DFT results

Within r2SCAN+rVV10, Sc2MnAlBi [P-6m2] is found to have a magnetization M of 0.00 μ_B/atom.
The (010) surface plane of NaHgAs [Fddd] was studied in r2SCAN+rVV10, where its surface energy equals 0.38 J m⁻².
Within r²SCAN, BaAlO2(O2) [C2221] is found to have a calculated band-gap energy of 0.40 eV.
Within r²SCAN, InB [P-3m1] is found to have a calculated density of 5.81 g/cm³, an E_coh of 4.22 eV/atom and a density of states at the Fermi level of 0.23 per eV per atom.
tugarinovite (molybdenum dioxide) was studied in r2SCANh, where its highest magnetic moment on any atom equals 0.49 μ_B and its saturation magnetic polarisation Js equals 0.00 T.
Within r²SCAN, Fe2Ni5Cu [P4/mmm] is found to have a cell volume per atom of 11.0 Å3/atom.
Within r2SCAN+U, Ni2IrO5 [Pnna] is found to have a calculated density of 8.07 g/cm³, an energy above the convex hull of competing phases of 110 meV/atom and a density of states at the Fermi level of 0.40 per eV per atom.
Y2Ge [I4/mcm] was studied in r²SCAN, where its calculated density equals 5.30 g/cm³, its energy above the convex hull of competing phases equals 130 meV/atom, its E_coh equals 4.73 eV/atom and its density of states at the Fermi level equals 0.59 per eV per atom.
As measured, As2Te3 (P21/c) has a density of 6.1 g/cm³. As measured, As2Te3 (C2/m) has a cohesive energy of 2.64 eV per atom (heats of formation). Within r2SCAN+rVV10, As2Te3 (arsenic(III) telluride) [P21/c] is found to have a calculated density of 5.73 g/cm³, an energy above the convex hull of competing phases of 23 meV/atom and an E_coh of 2.71 eV/atom.
Within r²SCAN, Sc2V2O7 [Fd-3m] is found to have a highest magnetic moment on any atom of 0.80 μ_B, a saturation magnetic polarisation Js of 0.21 T and a FM stabilisation energy against the most favourable competing order of 8 meV per magnetic atom.
Within r2SCAN+rVV10, ZrO(NO3)2 [R-3] is found to have a formation enthalpy of -1.26 eV/atom.
Within r²SCAN, the (102) surface plane of BaMgSbBr [P4/nmm] is found to have an ionisation energy of 4.28 eV.